Compound & System & Theory & Remark & Result \\
\hline
a-SiO$_{2}$ with 4.1 F atoms/nm² & etch step (*O)SiF3 + H2O(g) → *OH + SiF3(OH)(g) (H2O breaking the last Si-O back bond; once the site has reacted with 1 HF), at the Si that starts bonded to F at 1.56, F at 1.57, F at 1.57 and O at 1.61 Å, whose 1.61 Å bond breaks, 1.45 nm² cell & r2SCAN+rVV10 & one patch of a glass that a learned potential made; one site of one small amorphous model; the surface is metastable, as it has a lower form; charges from the smooth valence density & partial charge (Bader) on the reacting silicon at the transition state 3.28 e; partial charge (Bader) on the reacting hydrogen at the transition state 0.67 e \\
amorphous Si$_{3}$N$_{4}$ surface with 4.3 NH$_{2}$ nm⁻² and 4.3 NH nm⁻² & reaction [C5H7O2]* + MoOF4 → F* + [C5H7O2]MoOF3 at a full inhibitor layer of acetylacetone (enol) (bound by Hacac + NH2* → C5H7O2* + NH3; 3.4 per nm²), less one molecule per cell,, 1.16 nm² cell & r2SCAN+rVV10 & an unconfirmed saddle; one patch of a glass that a learned potential made; the slab has a lower form & Bader net atomic charge of the reacting Si at the saddle point 3.21 e; Bader net atomic charge of the reacting O at the saddle point -1.29 e; Bader net atomic charge of the reacting Mo at the saddle point 2.96 e; Bader net atomic charge of the reacting F at the saddle point -0.76 e \\